Simulation summary

ZnCoB4C16N16 in P-3m1 was studied in r2SCAN+rVV10 (remark: the magnetic order is undecided), where its magnetic moment equals 0.1 μB/atom.
Within r²SCAN, AlLaTeO₆ in P312 is found to have a bulk modulus of 150 GPa.
monoclinic As₂Te₃ was studied in r2SCAN+rVV10, where its shear modulus equals 18 GPa and its Young's modulus equals 45 GPa.
Within r²SCAN, Rh₆LaGe₃Si in P-6m2 is found to have a root-mean-square Fermi velocity of 4.21 10⁵ m/s, a plasma frequency along a of 3.07 eV, a plasma frequency along b of 3.07 eV and a plasma frequency along c of 3.46 eV.
Within r2SCAN+rVV10, OsTcTi₂ in Fm-3m is found to have a shear modulus of 108 GPa and a Young's modulus of 283 GPa.
Nb₁₅Ba₂₄SbO₆₄ in R3m was studied in r²SCAN, where its magnetic moment equals 0.0 μB/atom.
The (100) surface of Lu2CdSe4 in Fd-3m was studied in r²SCAN, where its surface energy equals 0.6 J/m2.
NbFe7Co24 in Pm-3m was studied in r²SCAN, where its magnetic moment equals 1.9 μB/atom.
Measurements on B4C (R-3m) find a bulk modulus of 253.7 GPa (298 K). Within r²SCAN, B4C in Cm is found to have a bulk modulus of 246 GPa.
Within r²SCAN, the (001) face of ordered AgCd₀.₅Zn₀.₅ in P4/mmm is found to have a work function of 4.0 eV.
rock-salt CrN in Fm-3m was studied in r²SCAN, where its magnetic moment equals 0.0 μB/atom.
The (01-12) surface of Hg2In2Te in R-3m was studied in r2SCAN+rVV10, where its surface energy equals 0.5 J/m2.
SnPb₄Se₅ in R-3m was studied in r2SCAN+rVV10, where its magnetic moment equals 0.0 μB/atom.
Within r²SCAN, Sc₂MgS₄ thiospinel is found to have a density of 2.66 g/cm³, an energy above competing phases of -14 meV/atom and a cohesive energy of 5.15 eV/atom.
When AlN (P63mc) is measured, the band gap is 6.2 eV (wurtzite, 300 K, direct). AlN was studied in G₀W₀@r2SCAN, where its calculated band gap by G0W0 equals 6.37 eV.
Within r²SCAN, Al₃Pa in P6₃/mmc is found to have a bulk modulus of 102 GPa.